First-principles data

We ran HSE12s on tetragonal Cu$_4$ZrS$_4$ [No. 121] and found that its calculated smallest direct gap is 3.261 eV.
When WTa2S5Te [P3m1] is calculated with HSE06+D3(BJ), the volume is 18.4 Å³ per atom.
We ran PET-OMAD-S (machine-learned potential) on rhombohedral Zn$_3$In$_2$O$_6$ [No. 160] ((0001) plane strained biaxially by +1.5%) and found that its volume is 12.9 Å³ per atom.
When orthorhombic ordered In$_{0.2}$Al$_{0.8}$As$_{0.6}$Sb$_{0.4}$ [No. 44] is calculated with TASK, the hole mass (harmonic mean over directions) is 0.255 m_e.
We ran MS2 on hexagonal ScTeH [No. 187] and found that its calculated smallest direct gap is 0.927 eV.
We ran PBEsol on cubic ZrNi$_4$Zn [No. 216] and found that its formation energy is -0.44 eV per atom.
When monoclinic ordered ZnSnSe$_{1.5}$Te$_{0.5}$ [No. 8] is calculated with PBEsol (remark: doubtful: the gap is so narrow that the bands may be inverted), the mean electron effective mass is 0.31 electron masses.
When rhombohedral ordered Mg$_{0.5}$Zn$_{0.5}$Sc$_2$O$_4$ [No. 160] is calculated with r2SCAN+D3(BJ)-ATM, the volume is 11.7 Å³ per atom.
We ran HSE06 on cubic LiYAuTl [No. 216] (remark: doubtful: it includes the strain energy of another functional's geometry) and found that its formation energy is -0.59 eV per atom.
When hexagonal Sc$_4$SnB$_2$Se [No. 187] is calculated with MACE-MPA-0 (machine-learned potential), the bulk modulus is 72 GPa.
When CaLuNi2As2 [P-3m1] is calculated with HSE03+SOC, the density of states within about 0.2 eV of the Fermi level is 0.213 states/eV per atom.
When tetragonal WAgGa [No. 129] is calculated with r2SCAN, the volume is 16.1 Å³ per atom.
We ran GFN1-xTB (tight binding) on orthorhombic B$_5$N$_3$PAs [No. 44] (ε$_{biax}$ = +4.5% in the (100) plane, all other strains zero) and found that its energy relative to the unstrained cell is 64.15 meV/atom and its mean in-plane stress, positive in tension is 24.41 GPa.
When rhombohedral RbIrSe$_2$ [No. 166] is calculated with PET-OMAD-S (machine-learned potential), the volume is 23.3 Å³ per atom.
When tetragonal Sr$_2$LaAgF$_8$ [No. 139] is calculated with HSE06, the calculated smallest direct gap is 5.585 eV.
We ran PET-OMAD-S (machine-learned potential) on orthorhombic Ti$_2$Al$_3$ [No. 43] and found that its bulk modulus is 105 GPa.
We ran PET-OMat-S (machine-learned potential) on cubic ScAgCuIn [No. 216] ((001) plane strained biaxially by -2%) (remark: without LO-TO splitting) and found that its highest zone-center phonon frequency is 206 cm⁻¹.
When 15R-SiC [No. 160] ((11-20) plane strained biaxially by +0.8%) is calculated with MACE-MPA-0 (machine-learned potential), the lowest optical phonon at the zone centre (negative if imaginary) is 155.8 cm⁻¹.
When orthorhombic Ca$_2$PdAu [No. 38] is calculated with PET-OMAD-S (machine-learned potential), the formation energy is -0.71 eV per atom.
When cubic SrLaIr$_4$ [No. 216] is calculated with PBEsol (remark: without LO-TO splitting), the highest zone-center phonon frequency is 196 cm⁻¹.
We ran r2SCAN on Ca2Au2PBi [P3m1] (at 4 GPa) and found that its density of states within about 0.2 eV of the Fermi level is 0.080 states/eV per atom.
When monoclinic Ta$_2$O$_3$ [No. 15] is calculated with PBEsol, the density is 12.21 g/cm³, the mean distance to the nearest neighbour is 2.070 Å, the lattice constant a is 9.301 Å, the lattice constant b is 5.233 Å, the lattice constant c is 5.120 Å and the β of the conventional cell is 116.5 °.
When Nb6CN2 [P-31m] is calculated with SevenNet-0 (machine-learned potential), the bulk modulus is 256 GPa.
We ran MACE-MPA-0 (machine-learned potential) on tetragonal RbCl$_2$ [No. 139] and found that its formation energy is -1.44 eV per atom.